Computed values

Within r²SCAN, O interstitial defect in the vicinity of the monoclinic ZrO₂(001)/a-SiO₂ interface (3.6 Å into the monoclinic ZrO2 from interface 1, bonded to 1 O + 3 Zr at charge +2, bonded to 3 Zr at charge -2) (remark: one site in one model; shallow levels aren't counted; includes a wider rearrangement of the stack; the defect moves or rebonds away from this site; its depth differs with its charge) is found to have an equilibrium defect charge state for E_F at the monoclinic ZrO₂ VBM of 2 e and a q_stable (E_F at CBM of m-ZrO₂) of -2 e.